Simulation summary

[HSE06@PBE] trigonal Cd3S2Se (#157): calculated energy gap = 1.8 eV